Calculated properties

Within r2SCAN+rVV10, a random alloy of InP0.378As0.622 [F-43m] is found to have a mixing energy per atom (ΔE_mix) of 3.6 meV/atom, an alloy interaction parameter of 0.031 eV per shared site, a density of 5.31 g/cm^3 and a relative volume of mixing ΔV_mix/V_Vegard of -0.1 %. Within r2SCAN, a random alloy of Ba3V0.2Nb1.8O8 [R-3m] is found to have a mixing energy per atom (ΔE_mix) of 0.3 meV/atom, an alloy interaction parameter of 0.020 eV per shared site, a density of 5.31 g/cm^3 and a relative volume of mixing ΔV_mix/V_Vegard of 0.0 %. A random alloy of Ba3Ta3.75Nb1.25O15 [P4/mbm] was studied in r2SCAN, where its mixing energy per atom (ΔE_mix) equals -2.2 meV/atom, its alloy interaction parameter equals -0.054 eV per shared site, its density equals 7.55 g/cm^3 and its relative volume of mixing ΔV_mix/V_Vegard equals 0.0 %. Within r2SCAN+U, a random alloy of V1.25In0.75O3 [C2/c] is found to have a mixing energy per atom (ΔE_mix) of 48.6 meV/atom, an alloy interaction parameter of 0.519 eV per shared site, a density of 5.89 g/cm^3 and a relative volume of mixing ΔV_mix/V_Vegard of 0.6 %. Within r2SCAN+rVV10, a random alloy of HgS0.881Te0.119 [P3221] is found to have a mixing energy per atom (ΔE_mix) of 12.6 meV/atom, an alloy interaction parameter of 0.240 eV per shared site, a density of 8.16 g/cm^3 and a relative volume of mixing ΔV_mix/V_Vegard of 1.0 %. Within r2SCAN, a random alloy of Y0.25Sc0.75VO4 [I41/a] is found to have a mixing energy per atom (ΔE_mix) of 7.4 meV/atom, an alloy interaction parameter of 0.235 eV per shared site, a density of 4.40 g/cm^3 and a relative volume of mixing ΔV_mix/V_Vegard of 0.1 %. Within r2SCAN, a random alloy of Zr5Si2.25Pt0.75 [P63/mcm] is found to have a mixing energy per atom (ΔE_mix) of 35.5 meV/atom, an alloy interaction parameter of 0.505 eV per shared site, a density of 7.09 g/cm^3 and a relative volume of mixing ΔV_mix/V_Vegard of 0.3 %. A random alloy of Pb0.75Mn0.25Se [Fm-3m] was studied in r2SCAN+rVV10, where its mixing energy per atom (ΔE_mix) equals 45.1 meV/atom, its alloy interaction parameter equals 0.481 eV per shared site, its density equals 7.69 g/cm^3 and its relative volume of mixing ΔV_mix/V_Vegard equals 1.5 %. A random alloy of Ba2LaNb0.25Bi0.75O6 [C2/m] was studied in r2SCAN, where its mixing energy per atom (ΔE_mix) equals 0.7 meV/atom, its alloy interaction parameter equals 0.040 eV per shared site, its density equals 6.80 g/cm^3 and its relative volume of mixing ΔV_mix/V_Vegard equals 0.0 %. A random alloy of Cd0.938Sn0.062S [P63mc] was studied in r2SCAN+rVV10, where its mixing energy per atom (ΔE_mix) equals 14.5 meV/atom, its alloy interaction parameter equals 0.494 eV per shared site, its density equals 4.75 g/cm^3 and its relative volume of mixing ΔV_mix/V_Vegard equals -0.3 %. Within r2SCAN, a random alloy of Cu2Cd0.75Zn0.25GeS4 [Pmn21] is found to have a mixing energy per atom (ΔE_mix) of 2.4 meV/atom, an alloy interaction parameter of 0.101 eV per shared site, a density of 4.57 g/cm^3 and a relative volume of mixing ΔV_mix/V_Vegard of 0.0 %. Within r2SCAN+rVV10, a random alloy of In0.938Mo0.062P [F-43m] is found to have a mixing energy per atom (ΔE_mix) of 30.3 meV/atom, an alloy interaction parameter of 1.033 eV per shared site, a density of 4.77 g/cm^3 and a relative volume of mixing ΔV_mix/V_Vegard of 0.3 %.